Simulation summary

## monoclinic zirconium oxide, point defect Co_Zr, charge +1, spin 2, about C1 symmetry, nucleus: Zr with 7 O at 2.04 to 2.28 Å, 3.15 Å from the atom with the most spin
DD-PBE0 on HSE06 geometries results
remark: hardly checked against measurements for such a metal; a lower, rearranged state exists; the ground state is unsure; the isotropic part is numerically unsure by about 3 MHz; the isotropic part lacks core polarization
isotropic ⁹¹Zr hyperfine coupling a: -2.93 MHz